First-principles data

gas-phase abstraction reaction of TaCl5 with GeH3 to give TaCl4 and GeH3Cl by ωB97X-D3(BJ) → reaction entropy at 298 K and 1 bar 18.6 J/(mol K), zero-point contribution to the reaction enthalpy 7.2 kJ/mol
indium zinc oxide (amorphous, 2 In per 1 Zn), In atom (bonded to 6 O; to 5 O without the defect; 2.76 Å from the defect) at interstitial H (charge -1; as a hydroxyl; nearest metals In at 2.6 Å, In at 2.8 Å, In at 2.8 Å, In at 2.8 Å and In at 3.2 Å) by LAK on r2SCAN geometries (remark: such values missed their lab check, which had only other elements; a learned potential made the glass; it may ionize in a larger cell; metals trap two of the electrons, and in HSE06 such forms are almost never as stable as charge +1; includes a lasting rearrangement of the glass; the sign means little, as η is near 1) → quadrupole coupling C_Q of ¹¹⁵In -110 MHz
clean Cu(100) single-crystal surface, ordered monolayer of the alcohol C4H10O (R-OH → RO* + ½ H2, R = butyl) by BEEF-vdW on rev-vdW-DF2 geometries (remark: not checked against measurements; a small difference, which magnifies errors) → reaction energy per added molecule (on going from 3.94 to 4.51 per nm², negative if favourable) -0.9 eV, reaction energy per added molecule (on going from 4.51 to 5.26 per nm², negative if favourable) 0.2 eV
indium gallium oxide (amorphous, 1 In per 5 Ga), O atom (bonded to 3 Ga; 3.81 Å from the defect) at interstitial H (charge -1; as a hydroxyl; nearest metals Ga at 2.6 Å, In at 2.7 Å, Ga at 2.8 Å, Ga at 2.9 Å and Ga at 3.2 Å) by r2SCAN meta-GGA (remark: not checked against measurements; a learned potential made the glass; metals trap two of the electrons, and in HSE06 such forms are almost never as stable as charge +1; includes a lasting rearrangement of the glass; without the cell's charged background, about 0.2 eV higher per unit of positive charge; with the core hole its sign may differ) → initial-state O 1s binding-energy shift (relative to its element's mean in the defect-free film) -0.41 eV, initial-state O 1s binding-energy shift (relative to the same atom without the defect) -0.20 eV
cadmium telluride, Rh incorporated on the Cd sublattice by HSE06 hybrid DFT → emission width at 300 K (hole capture at charge -1) 0.27 eV
initially bare anatase TiO2(001), after replacing 7.0 O per nm² by 2 Cl each, reaction O(surface) + 2 HCl(g) → 2 Cl(surface) + H2O(g), 1.28 nm² cell by HSE06//r2SCAN+rVV10 (remark: not checked against measurements; a rebuilt layer, which a real surface needn't reach; the starting surface has a lower form) → mean reaction energy (from zero up to this coverage) -0.77 eV, mean reaction energy (from 5.5 per nm² up to this coverage) 0.06 eV
β-Si3N4 (P63/m), Al on Si's site next to interstitial H, net spin 0 μB at charge 0 and 1 μB at charge -1, in a metastable form at charge -1 by HSE06 + one-dimensional multiphonon theory (remark: one charge is never the lowest (negative U); from an extrapolated curve; such values missed their lab check badly, and real capture can be far faster) → direct multiphonon capture cross-section at 300 K (electron capture at charge 0) 3.3e-19 cm², direct multiphonon capture cross-section at 150 K (electron capture at charge 0) 2.1e-21 cm², direct multiphonon capture cross-section at 450 K (electron capture at charge 0) 4.6e-18 cm², direct multiphonon capture coefficient at 300 K (electron capture at charge 0) 4.6e-12 cm³/s, activation energy of the capture cross-section near 300 K (electron capture at charge 0) 0.19 eV
amorphous In-Ga-Zn oxide (In:Ga:Zn = 5:1:3), O atom (bonded to 2 In and 1 Ga; 2.39 Å from the defect) at interstitial H (charge -1; as a hydroxyl; nearest metals In at 2.5 Å, In at 2.6 Å, In at 2.6 Å, Ga at 2.7 Å and Zn at 3.0 Å) by HSE06 on r2SCAN geometries (remark: such values missed their lab check; a learned potential made the glass; it may ionize in a larger cell; metals trap two of the electrons, and in HSE06 such forms are almost never as stable as charge +1) → quadrupole coupling C_Q of ¹⁷O 5.66 MHz
monoclinic HfO2 (P21/c), Nb on Hf's site next to interstitial F, charge -2, spin 1, about C1 symmetry, nucleus: F with 3 Hf at 2.19 to 2.40 Å and 5 O at 2.28 to 2.51 Å, part of the defect, 3.26 Å from the atom with the most spin by PBEsol on HSE06 geometries (remark: in a test radical the isotropic part was over 25% off the all-electron value) → isotropic ¹⁹F hyperfine coupling a 3.36 MHz, axial ¹⁹F hyperfine coupling b (A∥ = a + 2b) 2.88 MHz
IGZO (P2/m), complex formed by Ga on the Zn site and Li incorporated on the Zn sublattice, Ga and Zn ordered in rows, charge +1, spin 1/2, about C1 symmetry, nucleus: In with 6 O at 2.15 to 2.26 Å, 3.11 Å from the atom with the most spin by DD-PBE0 on HSE06 geometries → quadrupole coupling eQVzz/h of ¹¹⁵In 206 MHz, net spin on the atom (in its Voronoi cell) -0.003 electrons
baddeleyite (zirconia), Cd incorporated on the Zr sublattice, charge -1, spin 1/2, about C1 symmetry, nucleus: Zr with 7 O at 2.06 to 2.29 Å, 2.15 Å from the atom with the most spin by DD-PBE0 on HSE06 geometries (remark: this charge is never the stable one; the isotropic part is numerically unsure by about 3 MHz; the isotropic part lacks core polarization) → isotropic ⁹¹Zr hyperfine coupling a 10.1 MHz
gallium zinc oxide (amorphous, 1 Ga per 5 Zn), O atom (bonded to 1 Ga and 3 Zn at 1.85 to 2.11 Å), undefected host, quenched structure no. 3 by HSE06 on r2SCAN geometries (remark: such values missed their lab check; a learned potential made the glass) → quadrupole coupling C_Q of ¹⁷O -3.04 MHz
dimerized Ge(100)-(2×1) with one terminal Ge-Br bond per dimer atom, etch step (*Ge)2(*GeBr)GeBr + HF(g) → (*Ge)2GeBrF + *GeHBr (HF breaking the Ge-Ge dimer bond), 1.28 nm² supercell by r2SCAN+rVV10 (remark: its k-points omit Γ, so the gap may be too wide) → calculated gap of the thin slab with its surface states (before the step) 1.26 eV, calculated gap of the thin slab with its surface states (at the transition state) 1.28 eV, calculated gap of the thin slab with its surface states (with the products adsorbed) 1.28 eV
elementary step IrO(CHD)* → IrO* + CHD* over Ir(100), chd: 1,3-cyclohexadiene by r2SCAN+rVV10//rev-vdW-DF2 (remark: the same calculation in rev-vdW-DF2 missed its lab check; the barrier may be far too high, as the path may not begin at the reactant's lowest pose; DFT didn't follow the whole path; the saddle is mainly another motion than the bond's breaking) → activation barrier from the adsorbed reactant 1.31 eV
cubic yttrium oxide, complex formed by Ge incorporated on the Y sublattice and an O self-interstitial, lowest-energy configuration for each charge state by r2SCAN meta-GGA (remark: not checked against measurements) → relaxation volume (charge +2, Fermi level at the valence band top) -3.2 Å³, relaxation volume (charge +2, Fermi level at the conduction band bottom) 5.5 Å³
Pt (Fm-3m), Fe on Pt's site at the coherent twin boundary on (111) by r2SCAN meta-GGA (remark: not checked against measurements) → segregation energy (on the site nearest the fault plane, negative if bound) 0.032 eV, segregation energy (on the lowest site near the fault, negative if bound) -0.022 eV
gas-phase reaction Ta(CH3O)5 + HCOOH → Ta(CH3O)4(HCOO) + CH3OH by PBE0-D3(BJ)//ωB97X-D3(BJ) (remark: the same calculation in ωB97M-V missed its lab check on transition metals' reaction enthalpies) → reaction enthalpy at 298 K -43.1 kJ/mol
monolayer SnSe2 on a polar monolayer of α-In2Se3-type In2Te3, 2×2 on √3×√3 cells, rotated by 30°, the polar layer strained to fit, the polar layer's dipole away from SnSe2, which lies on its sixfold side by r2SCAN+rVV10 (remark: not checked against measurements) → valence band offset (SnSe2's edge minus the polar layer's) -0.382 eV, valence band edge of SnSe2 relative to the vacuum below the polar layer -5.344 eV, conduction band offset (SnSe2's edge minus the polar layer's) -0.229 eV, conduction band edge of SnSe2 relative to the vacuum below the polar layer -4.260 eV
interstitial hydrogen near the interface between amorphous Y2O3 and the underlying amorphous SiO2, z = 1.3 Å into a-SiO2 (z = 0 at interface 1), nearest bonded atoms 1 O at q = +1 and 1 Si at q = -1 by r2SCAN meta-GGA (remark: one site in one model; a metastable level in HSE06; includes a wider rearrangement of the stack; not converged with the cell's size; the same calculation in HSE06 missed its lab check) → transition level above valence band of amorphous Y2O3 (0/-1) 0.09 eV
initially bare Rh(111), after adsorbing 12.1 N per nm², removal of one surface atom as Rh(g), 0.75 nm² cell by r2SCAN+rVV10 (remark: not checked against measurements; a rebuilt layer, which a real surface needn't reach; an upper bound; r2SCAN+rVV10's magnetism here may be an artefact) → removal energy (at the easiest site found, with any ligands taken from the surface) 6.74 eV
beta-gallium oxide (C2/m), complex formed by Hf incorporated on the Ga sublattice and a vacancy on the Ga sublattice, lowest-energy configuration for each charge state by DD-r2SCAN (remark: the supercell may bias an open shell's anisotropy; not checked against measurements) → lowest principal value of the elastic dipole (positive if it expands the crystal) (charge 0) 0.8 eV, middle principal value of the elastic dipole (positive if it expands the crystal) (charge 0) 3.6 eV, highest principal value of the elastic dipole (positive if it expands the crystal) (charge 0) 11.5 eV
zinc-blende GaAs (F-43m), Bi on Ga's site, net spin 0 μB at charge +2 and 1 μB at charge +1 by HISS + one-dimensional multiphonon theory with HSE06 coupling (remark: other routes probably dominate; depends on where the coupling is taken; such values missed their lab check badly, and real capture can be far faster) → direct multiphonon capture cross-section at 300 K (hole capture at charge +1) 2.8e-21 cm²
4H-silicon carbide (P6_3mc), complex formed by C on the Si site and a C self-interstitial, 4H polytype, charge -1, spin 1/2, on the quasi-cubic site of Si, about Cs symmetry, nucleus: C with 3 C at 1.43 to 1.58 Å, part of the defect, 1.43 Å from the atom with the most spin by DD-PBE0 on HSE06 geometries → isotropic ¹³C hyperfine coupling a -16.3 MHz, axial ¹³C hyperfine coupling b (A∥ = a + 2b) -1.00 MHz, net spin on the atom (in its Voronoi cell) -0.004 electrons
hydroxylated wurtzite ZnO(0001), with 5.6 bridging OH per nm², reaction O-GaEt2* + H2O → O-GaEt(OH)* + C2H6 (co-reactant's ligand exchange; following O-H* + GaEt3 → O-GaEt2* + C2H6; the grafted Ga is bonded to one O and one OH of the surface), 1.08 nm² cell by r2SCAN+rVV10 (remark: this method missed its lab check on barriers; a higher saddle may lie on the way; the barrier may be largely the molecule's release from another site; the polar slab has an unscreened field; the saddle covers only a later part of the step; the saddle covers only part of the step) → reverse barrier (from the adsorbed products) 1.47 eV
Si(100)-2×1 surface with one OH and one H per dimer and all OH groups aligned on one side of the row, reaction O-H* + O-SiH(NMe2)2* → (O)2SiH(NMe2)* + HNMe2 (later ligand exchange; following O-H* + SiH(NMe2)3 → O-SiH(NMe2)2* + HNMe2; the grafted Si is bonded to one O of the surface), 1.18 nm² surface cell by r2SCAN+rVV10 (remark: this method missed its lab check on barriers; may be largely strain) → activation barrier 0.93 eV, reverse barrier (from the adsorbed products) 0.90 eV
the reaction TaI5* → TaI4* + I* on Si-terminated TaSi2(10-12) precovered with 6.5 CH3 per nm², 1.53 nm² cell by optB88-vdW//rev-vdW-DF2 (remark: the same calculation in rev-vdW-DF2 missed its lab check on clean surfaces' barriers; the surface itself rearranges; any barrier to entering the layer is left out) → energy of the transition state relative to the gas-phase reactant -0.89 eV
antipolar orthorhombic (Pbca) ZrO2 with Ba on 6.25% of the cation sites and compensating vacancies on 3.12% of the O sites, clamped to the polar phase's (001) plane at 0% biaxial strain, in its own lowest orientation, one quasi-random Zr30Ba2O62 cell by DFT-LDA (remark: not checked against measurements) → calculated band gap (counting any defect levels) 3.69 eV
gallium zinc oxide (amorphous, 1 Ga per 1 Zn), O atom (bonded to 1 Ga and 2 Zn; 3.70 Å from the defect) at an O vacancy holding one H (charge +1; as H on metal; the missing O was bonded to 1 Ga and 3 Zn; nearest metals Zn at 2.0 Å, Zn at 2.0 Å, Ga at 2.1 Å, Zn at 2.1 Å and Ga at 3.2 Å) by r2SCAN meta-GGA (remark: such values missed their lab check; a learned potential made the glass) → quadrupole coupling C_Q of ¹⁷O 3.04 MHz, field-gradient asymmetry η 0.49
rutile tin dioxide, Rh incorporated on the Sn sublattice, charge +1, spin 1, about D2h symmetry, nucleus: Sn with 6 O at 2.06 to 2.07 Å, 4.77 Å from the atom with the most spin, mean of 4 alike by PBEsol on HSE06 geometries (remark: the isotropic part lacks core polarization) → isotropic ¹¹⁹Sn hyperfine coupling a 3.56 MHz, axial ¹¹⁹Sn hyperfine coupling b (A∥ = a + 2b) -0.23 MHz
reaction in which gaseous MoF5 and Al(N(CH3)2)3 swap ligands to produce gaseous Mo(N(CH3)2)F4 and Al(N(CH3)2)2F by r2SCAN-D4//ωB97X-D3(BJ) (remark: not checked against measurements) → reaction enthalpy at 298 K -153.3 kJ/mol
isolated AlN(0001) slab of 2 cation planes built from the P6_3mc wurtzite phase, 2×2 supercell, 3 F⁻ adsorbed on the positive surface and as many H⁺ on the negative surface per 33 Å² cell by r2SCAN+rVV10 (remark: not checked against measurements) → surface stress along the cell's 6.20 Å edge (positive if tensile) 0.94 N/m, surface stress perpendicular to the cell's 6.20 Å edge (positive if tensile) 0.94 N/m, magnitude of the shear surface stress along the cell's 6.20 Å edge 0.00 N/m
1T-hafnium disulfide (P-3m1), K interstitial defect by r2SCAN+rVV10 with HSE06 band edges (remark: a lower state may be missing) → highest stable charge 1 e, lowest stable charge 0.00 e